Simulation summary

Crystal, Theory, Remark, Result
"single H atom trapped in an O vacancy in amorphous InGaZnO4, cooled at 3 K/ps", HSE06, a learned potential made the glass; not checked against measurements; in r2SCAN it would probably ionise first at some sites, "standard deviation of the minimum single-jump activation energy across sites (H hopping among metals, charge +1) 0.71 eV; site-to-site standard deviation of the minimum single-hop barrier from metal-bound H to a hydroxyl, q = +1 0.28 eV"
an O vacancy holding one H in amorphous In2O3, HSE06 (relaxed in HSE06), a learned potential made the glass; not checked against measurements; in r2SCAN it would probably ionise first at most sites, "standard deviation of the minimum single-jump activation energy across sites (H hopping among metals, charge +1) 0.60 eV"
interstitial H in amorphous In-Ga-Zn oxide (In:Ga:Zn = 1:3:2), HSE06, a learned potential made the glass; not checked against measurements; in r2SCAN it would probably ionise first at some sites; a larger cell would probably lower r2SCAN's barrier at some sites, "site-to-site standard deviation of the minimum single-hop barrier from metal-bound H to a hydroxyl, q = -1 0.32 eV"
H_i in a-In-Ga-Zn-O (In:Ga:Zn = 1:1:2), HSE06, a learned potential made the glass; not checked against measurements, "standard deviation among sites of the lowest single-hop oxygen-to-oxygen proton hopping barrier, charge state +1 0.24 eV"
"V_O defect in amorphous In-Ga-Zn oxide, In/Ga/Zn = 2/1/3", DD-PBE0, a learned potential made the glass; not checked against measurements; in r2SCAN it would probably ionise first at most sites; a larger cell would probably lower r2SCAN's barrier at most sites, "std. dev. over sites of the lowest single-hop barrier for the vacancy to move, charge 0 0.72 eV"
H_O (one H on an O site) in amorphous In-Ga-Zn oxide with In:Ga:Zn = 1:3:6, DD-PBE0, a learned potential made the glass; not checked against measurements, "site-to-site standard deviation of the minimum single-hop barrier from metal-bound H to a hydroxyl, q = +1 0.33 eV; standard deviation of the minimum single-jump activation energy across sites (H hopping among metals, charge +1) 0.58 eV"
oxygen vacancy (V_O) in a-Ga2O3, HSE06 (relaxed in HSE06), a learned potential made the glass; not checked against measurements, "std. dev. over sites of the lowest single-hop barrier for the vacancy to move, charge +2 0.31 eV"
"O vacancy with two H inside, in amorphous InGaZnO (cation ratio In:Ga:Zn = 3:2:1)", DD-PBE0, a learned potential made the glass; not checked against measurements; in r2SCAN it would probably ionise first at some sites, "standard deviation of the minimum single-jump activation energy across sites (H hopping among metals, charge 0) 0.33 eV; RMS deviation from the site average of the lowest one-jump barrier in charge state 0, from two M–H to one M–H and one OH (M = metal) 0.50 eV"